Calculated properties

InGa<sub>2</sub>P<sub>3</sub> [#156], -3% uniaxial strain along [0001] | PBEsol | calculated electronic band gap: 0.90 eV